At the r²SCAN level, tetragonal RuCaBa2Se6 in #87 shows a C33 of 90.51 GPa, a C44 of 13.77 GPa, a maximum local spin moment of 0.000 Bohr magnetons, a Poisson's ratio (Voigt–Reuss–Hill average) of 0.320, a speed of sound (longitudinal, polycrystalline) of 3.940 km s⁻¹ and a transverse elastic wave velocity in the polycrystal of 2.026 km s⁻¹.
According to r²SCAN, tetragonal Cr2YGeSi in #107 (remark: not the ground state; doubtful) has an E_f of -0.43 eV/atom.
According to GGA-PBEsol, tetragonal Al2RhTi in #123 (remark: without LO-TO splitting) has a maximum zone-center phonon frequency (no LO-TO splitting) of 357 cm^-1.
According to r²SCAN, Ag2Hg2P2Se7S in P1 has a density of 5.962 g/cm3, an average nearest-neighbor distance of 2.319 Å, a cell parameter a of 6.542 Å, a b lattice parameter of 6.744 Å, a cell parameter along the c axis of 7.978 Å and a mean shortest distance from S to any other atom of 2.063 Å.
At the SevenNet-l3i5 (machine-learned potential) level, SrTi2Ir3 in P4/mmm (on the lattice of LaTi2Ir3) shows a softest optical mode frequency at q = 0 (negative if unstable) of 45.09 cm^-1.
At the r²SCAN level, tetragonal ordered BeSn0.5Ge0.5P2 in #82 (-1.5% equibiaxial strain in (001), other strain components zero) (remark: without LO-TO splitting) shows a maximum zone-center phonon frequency (no LO-TO splitting) of 625 cm^-1.
At the r²SCAN level, orthorhombic In2S2Se in #44 shows a volume per atom of 27.8 Å^3/atom.
At the HSE12 level, orthorhombic CuLaCa in #63 (remark: without LO-TO splitting) shows a maximum zone-center phonon frequency (no LO-TO splitting) of 159 cm^-1.
According to DFT-LDA, tetragonal platinum(II) sulfide in #84 ([110] axis strained by -4.5%, remaining dimensions unchanged) has a calculated min. direct gap of 0.240 eV. In experiments on unstrained PtS (P42/mmc), the optical gap is 0.8 eV (298 K).
According to HSE, monoclinic InCaO2I in #12 has an average first-shell bond length around the I site of 3.306 Å.
According to r²SCAN, CaCuF4 in P21/c (remark: without LO-TO splitting) has a maximum zone-center phonon frequency (no LO-TO splitting) of 505 cm^-1.
At the DFT-LDA level, cubic Zn2AgTi in #225 (lattice fixed to that of ZrAgZn2) (remark: without LO-TO splitting) shows a maximum zone-center phonon frequency (no LO-TO splitting) of 220 cm^-1.